1. Co2Fe3 [C2/m]: MEAM (force field) wavenumber of the lowest-lying optical phonon at the Brillouin zone centre (negative if imaginary) 97.85 cm-1
2. Ir4YCa [F-43m, no. 216], +3% equibiaxial strain in (001): DFT-HSE06 wavenumber of the lowest-lying optical phonon at the Brillouin zone centre (negative if imaginary) -40.81 cm-1
3. IrLaH6 [R-3m, no. 166], +1.2% equibiaxial strain in (11-20): DFT-r2SCAN wavenumber of the lowest-lying optical phonon at the Brillouin zone centre (negative if imaginary) 64.30 cm-1, mean electronic dielectric constant ε∞ 6.083, mean long-wavelength refractive index 2.466
4. Pt2ZrSr [P4/mmm, no. 123]: PET-OMat-S (machine-learned potential) wavenumber of the lowest-lying optical phonon at the Brillouin zone centre (negative if imaginary) 68.87 cm-1
5. Bi4MgO8 [P-1, no. 2], -1% equibiaxial strain in (001): DFT-PBEsol wavenumber of the lowest-lying optical phonon at the Brillouin zone centre (negative if imaginary) 52.83 cm-1
6. Ir3Ga2Al [P4/mmm]: BEEF-vdW wavenumber of the lowest-lying optical phonon at the Brillouin zone centre (negative if imaginary) 66.80 cm-1
7. Sn8PtZn3 [Pm-3m, no. 221]: DFT-r2SCAN wavenumber of the lowest-lying optical phonon at the Brillouin zone centre (negative if imaginary) 55.34 cm-1
8. CsRbSn2O3 [R-3m], -2.4% biaxial strain in the (10-10) plane: DFT-r2SCAN wavenumber of the lowest-lying optical phonon at the Brillouin zone centre (negative if imaginary) 54.77 cm-1